## silicon diselenide (SiSe$_{2}$) (Ibam)
PET-MAD-S 1.6 (machine-learned potential) results
lowest q = 0 optical phonon frequency ν$_{opt}$ (minus sign if imaginary): -34.22 cm⁻¹

## Sc$_{4}$SbTe$_{4}$ (C2/m), ε_[001] = -1%, uniaxial
N12 results
density of states within about 0.2 eV of the Fermi energy: 0.323 states/eV per atom
strain energy: 0.547 meV/atom
stress along the uniaxial loading direction (positive for tension): -0.604 GPa